Computed values

Cl in the asymmetric 52.2° Σ75 (3 -4 0)/(2 -11 10) boundary of a bcc Mo bicrystal, lowest arrangement found, 2.69 solute atoms per nm² by PBEsol (remark: not checked against measurements; the solute changed the boundary's structure) => E<sub>seg</sub> relative to the most stable site in bulk Mo, averaged per solute atom (negative if bound) -2.72 eV